DFT results

(001) neptunium nitride surface (Fm-3m), 19.2 Å thick
functional: PBEsol
density of states within about 0.2 eV of the Fermi level: 2.222 states/eV per atom
spin polarisation near the Fermi level: 75.97 %

(10-11) Ta6Ru7 surface (R-3m), 8.7 Å thick
functional: PBEsol
density of states within about 0.2 eV of the Fermi level: 0.943 states/eV per atom

ScZr4N4 (I4/m), (001) surface, 6.8 Å film
functional: r²SCAN
density of states within about 0.2 eV of the Fermi level: 0.408 states/eV per atom

(101) MoSi2-type Ti2Pd surface, 8.8 Å thick
functional: r²SCAN
density of states within about 0.2 eV of the Fermi level: 1.008 states/eV per atom